Calculated properties

[DFT (r2SCAN)] Bi3NbO7 in C2221: depth of the self-trapped electron's level = 0.49 eV, electron self-trapping energy = 0.11 eV, depth of the level of an electron self-trapped on Nb = 0.49 eV
[hybrid DFT (HSE06)] Hg2As3Br in C2/c: calculated band gap = 1.50 eV
[HSEsol] La2 Nb1 O24 P4 S2 Ta1 in P1, #1: calculated band gap = 4.28 eV
[r2SCAN+rVV10] (NH3OH)2C4O4N10·H2O in P21: shear modulus = 10 GPa, Young's modulus = 27 GPa
[DFT (r2SCAN)] HfMnSi2 in Pbam, (110) surface: surface energy = 1.90 J/m²
[r2SCAN+U+rVV10] Cs4 Cu3 F10 in C2/m, #12: calculated band gap = 2.73 eV
[derived from HSE06, and from the study of doping limits (r2SCAN, against HSE06's band edges)] Al1 Cu1 Hg2 S4 in I-4, #82: span between the two doping limits = 0.90 eV
[r2SCAN+rVV10, without spin-orbit coupling, averaged at 300 K, over all directions] orthorhombic HoCrO3: mean hole mass = 4.51 mₑ
[hybrid DFT (HSE06)] Ac3 Al5 O12 in Ia-3d, #230: calculated least direct gap = 5.00 eV, density = 6.70 g/cm³, energy above competing phases = 121 meV/atom
[DFT (r2SCAN)] Nb6 Os1 Pd1(201) surface in Pm-3, #200: surface energy = 2.68 J/m²
[DFT (r2SCAN)] cubic CoO in Fm-3m, #225: energy of formation = -1.07 eV per atom [expt.: formation enthalpy = -237.9 kJ/mol]
[r2SCAN+rVV10] Sc3ZrO in P4/mmm, (001) surface: surface energy = 1.35 J/m²